Simulation summary

LuNb3O6 (P-62m) / r2SCAN meta-GGA / mass density: 7.27 g/cm3 / energy above the convex hull of competing phases: 5 meV per atom / E_coh per atom: 7.00 eV atom⁻¹
Cs3LiGe4O10(101) surface (P-421m) / r2SCAN meta-GGA / surface energy σ: 0.55 J m-2
Zr3B4Bi2 (P-6m2) / r2SCAN meta-GGA / volume: 16.7 Å³ per atom
CaLu4ZrN6 (C2/m) / HSE06 hybrid DFT / calculated VBM–CBM gap: 0.99 eV
La3Ag4Sn4 (Immm) / r2SCAN meta-GGA / total magnetic moment per atom: 0.00 μB/atom
Pb3Sc4O12 (P-1), neutral O vacancy (V(O)) / r2SCAN meta-GGA / total magnetic moment change ΔM upon vacancy formation: 0.00 Bohr magnetons
ZrIr2Pt(221) surface (P4/mmm) / r2SCAN meta-GGA / surface energy σ: 2.72 J m-2
FeRuP(10-10) surface (P-62m) / r2SCAN meta-GGA / work function φ: 4.68 eV
Fe3Co2B3(101) surface (I-42m) / r2SCAN meta-GGA / work function φ: 4.78 eV
SrFeSi4O10 (P4/ncc) / r2SCAN+U / incompressibility: 97 GPa
KSr2TiTa3Ru8Sn4 (P4/mmm) / r2SCAN+rVV10 / incompressibility: 54 GPa
alpha-alumina (R-3c) / diffusion Monte Carlo on cohesion (with LDA's fixed nodes) / cohesive energy E_coh from diffusion quantum Monte Carlo: 6.46 eV atom⁻¹; vs experiment: cohesive energy = 6.342 eV per atom (hexagonal, 0 K)
Sc16O15 (R-3m) / r2SCAN+rVV10 / mass density: 4.56 g/cm3 / energy above the convex hull of competing phases: 66 meV per atom / E_coh per atom: 6.65 eV atom⁻¹ / DOS at the Fermi level: 0.47 per eV per atom
W35C36 (Cm) / r2SCAN meta-GGA / mass density: 15.24 g/cm3 / energy above the convex hull of competing phases: 121 meV per atom / E_coh per atom: 7.84 eV atom⁻¹ / DOS at the Fermi level: 0.16 per eV per atom
Sc8HfB12N2F (R3m) / r2SCAN meta-GGA (remark: the magnetic order is undecided) / total magnetic moment per atom: 0.04 μB/atom
Rb4K4Hg3CdTe4 (P4mm) / r2SCAN+rVV10 / total magnetic moment per atom: 0.00 μB/atom